Relaxed structures from a DFT study of the reaction SiH3CH3* → CH3* + SiH3* on Si-terminated TaSi2(10-12) precovered with 15.7 F per nm²

They can include metastable forms and reference structures, such as a clean host or a free molecule. Learned potentials proposed many of the starting structures, and made any amorphous part.

A slab (F24Si60Ta27), relaxed in rev-vdW-DF2 with the first 45 atoms held:
111
Lattice="14.3049 0 0 -4.6427 10.6756 0 0 0 25" pbc="T T F"
Si 10.787 1.638 6
Si 6.519 2.264 6.038
Si -0.298 5.197 6
Si 9.74 5.822 6.038
Si 2.923 8.755 6
Si -1.344 9.381 6.038
Si 13.721 0.529 6.488
Si 2.636 4.087 6.488
Si 5.857 7.646 6.488
Ta 8.317 0.564 6.88
Si 4.068 1.101 6.86
Ta 11.538 4.123 6.88
Si 7.289 4.66 6.86
Ta 0.454 7.681 6.88
Si 10.509 8.218 6.86
Ta 0.257 3.004 7.31
Ta 3.478 6.563 7.31
Ta 6.698 10.121 7.31
Ta 1.67 0.107 7.74
Ta 4.891 3.665 7.74
Ta 8.112 7.224 7.74
Si 9.069 3.049 7.759
Si -2.015 6.607 7.759
Si 1.205 10.166 7.759
Si 12.182 1.921 8.132
Si 1.098 5.48 8.132
Si 4.319 9.038 8.132
Si 6.761 2.045 8.581
Si 2.493 2.671 8.62
Si 9.981 5.604 8.581
Si 5.714 6.229 8.62
Si -1.103 9.162 8.581
Si 8.935 9.788 8.62
Si 9.695 0.936 9.069
Si -1.389 4.494 9.069
Si 1.831 8.053 9.069
Si 0.042 1.508 9.442
Si 3.263 5.067 9.442
Si 6.483 8.625 9.442
Ta 4.291 0.971 9.461
Ta 7.512 4.53 9.461
Ta 10.733 8.088 9.461
Ta 10.536 3.411 9.891
Ta -0.548 6.97 9.891
Ta 2.672 10.528 9.891
Ta 11.925 0.528 10.302
Si 5.029 3.436 10.344
Ta 0.841 4.075 10.279
Ta 4.091 7.666 10.318
Si 8.277 7.004 10.37
Si -2.817 10.551 10.366
Si 8.173 2.337 10.743
Si 11.37 5.904 10.727
Si 0.289 9.456 10.703
Si 2.753 2.469 11.207
Si 5.954 6.034 11.156
Si 1.723 6.68 11.206
Si 9.179 9.585 11.161
Si 12.77 3.104 11.279
Si 4.922 10.264 11.28
Si 8.912 4.889 11.616
Si 5.635 1.373 11.7
Si -2.214 8.474 11.654
Ta 6.753 8.502 11.915
Ta 0.324 1.382 11.978
Ta 3.553 4.936 11.989
Si 10.322 1.965 12.141
Si -0.822 5.46 12.107
Si 2.443 9.021 12.084
Ta 3.348 0.223 12.438
Ta 6.628 3.84 12.411
Ta 9.815 7.344 12.455
Ta 0.071 8.006 12.832
Ta 7.858 0.946 12.9
Si 1.232 4.451 12.855
Ta 11.128 4.509 12.903
Si 12.376 0.807 12.998
Si 4.496 8.09 13.048
Si 7.005 6.334 13.539
F 4.032 6.457 13.53
F 0.787 2.984 13.629
F 7.291 9.926 13.592
Si 1.1 10.318 13.633
F 9.862 8.957 14.009
Si -3.875 10.561 14.014
F 3.406 1.807 14.137
Si 3.902 3.429 14.075
F 8.614 6.681 14.166
F -2.262 10.131 14.353
F 5.464 3.102 14.537
Si 8.025 3.612 14.539
F 9.572 4.271 14.549
F -1.348 7.473 14.563
F 12.067 1.385 14.683
Si 1.379 6.645 14.684
Si 4.127 9.875 14.661
F 8.458 2.024 14.894
Si -2.546 6.284 14.857
F 6.27 6.468 14.98
Si 12.104 3.179 15.053
F 0.333 0.313 15.486
F 3.279 3.927 15.461
F 5.473 10.091 15.513
F 0.591 5.584 15.59
F 2.693 6.848 15.556
F 10.695 7.221 15.606
F -0.741 3.129 15.681
F 3.081 9.43 15.812
F 7.56 4.073 15.991
F -1.911 5.553 16.147
F 11.099 3.016 16.285
